Calculated properties

According to RPBE//r2SCAN+rVV10, the etch step (*O)3SiF + HF(g) → (*O)2SiF2 + *OH (HF breaking the Si-O back bond) on amorphous SiO2 surface with an OH density of 4.1 nm⁻² (four-coordinate silicon site, initial bond distances 1.59 Å to fluorine and 1.60, 1.63 and 1.63 Å to oxygen, 1.45 nm² cell) (remark: not checked against measurements; one patch of a glass that a learned potential made; one site of one small amorphous model; the reference surface relaxed to a lower form; the surface is metastable, as it has a lower form) has an adsorption energy before reaction (negative if bound) of -0.29 eV. At the rev-vdW-DF2//r2SCAN+rVV10 level, the reaction AsH3(g) + Cl* → AsH2* + HCl(g) (exchange with a surface group; the molecule's H atom bonds to the surface group's Cl atom, and the rest of the molecule stays on the surface) at a surface Ga atom on otherwise clean 2×2-reconstructed GaAs(111)A (next to an H-covered As atom, in-plane cell area 1.66 nm²) (remark: not checked against measurements) shows an adsorption energy before reaction (negative if bound) of -0.45 eV, a reaction energy (from the separated reactants to the separated products) of 0.91 eV, a reaction energy (from the separated reactants to the adsorbed products, before desorption) of 0.54 eV and a desorption energy of the gaseous product of 0.37 eV. According to rev-vdW-DF2//r2SCAN+rVV10, the etch step Br2(g) → Br (held as an anion, near the surface but with no covalent bond to it) + Br (on a further Si and its neighbour Si), with the surface's Si-Si parted (the first reaction of Br2 near the Si-Si chain bond of (*Si)(*SiH)2SiBr) on Si(110) with a single hydrogen atom chemisorbed on each first-layer silicon atom (lateral cell size: 1.25 nm²) (remark: not checked against measurements) has an adsorption energy before reaction (negative if bound) of -0.38 eV and a reaction energy (from the separated reactants to the product) of 0.15 eV. At the HSE06-D3(BJ)//r2SCAN+rVV10 level, the ligand transfer Cl* + Htfac → tfac* + HCl (tfac = trifluoroacetylacetonate), which hands tfac to a top Hf atom (originally bonded to 4 O and 3 Cl) on chlorinated monoclinic HfO2(-111), with 9.2 Cl per nm² (1.31 nm² cell) (remark: not checked against measurements; includes the strain of a crowded layer) shows an adsorption energy before reaction (negative if bound) of -0.58 eV. According to HSE06-D3(BJ)//r2SCAN+rVV10, the ligand transfer F* + Al(CH3)3 → CH3* + AlF(CH3)2, which hands CH3 to a top Al atom (originally bonded to 3 O and 3 F; already with 1 CH3 in place of as many F) on fluorine-passivated α-Al2O3(0001) with 15.3 fluorine atoms per nm² (in-plane supercell area: 1.37 nm2) (remark: not checked against measurements) has an adsorption energy before reaction (negative if bound) of -0.53 eV and a reaction energy (from the separated reactants to the separated products, in the surface's lowest form found) of 1.02 eV. According to HSE06-D3(BJ)//r2SCAN+rVV10, the etch step PF3(g) → F (on 1 Ti) + PF2 (on 1 O and 1 Ti) (PF3 breaking its P-F bond) on pristine tetragonal SrTiO3(001) with TiO2 termination (in-plane supercell area: 1.21 nm2) (remark: not checked against measurements) has an adsorption energy before reaction (negative if bound) of -0.64 eV and a reaction energy (from the separated reactants to the product) of -2.25 eV. At the rev-vdW-DF2//r2SCAN+rVV10 level, the reaction Ta-N-H* + AlCl3 → Ta-N-AlCl2* + HCl (next cycle's ligand exchange; following N-H* + TaCl5 → N-TaCl4* + HCl and then N-TaCl4* + NH3 → N-TaCl3(NH2)* + HCl and then N-TaCl3(NH2)* + NH3 → N-TaCl2(NH2)2* + HCl and then N-TaCl2(NH2)2* + NH3 → N-TaCl(NH2)3* + HCl and then N-TaCl(NH2)3* + NH3 → N-Ta(NH2)4* + HCl; the grafted Ta is bonded to one NH of the surface) on β-Si3N4(0001) slab with 6.0 NH2 and 6.0 NH surface sites per nm² (computational cell spanning 1.50 nm^2) (remark: not checked against measurements) shows an adsorption energy before reaction (negative if bound) of -2.57 eV, a reaction energy (from the separated reactants to the separated products) of -0.61 eV, a reaction energy (from the separated reactants to the separated products, at the best site found) of -1.15 eV, a reaction energy (from the separated reactants to the adsorbed products, before desorption) of -2.38 eV and a desorption energy of the gaseous product of 1.77 eV.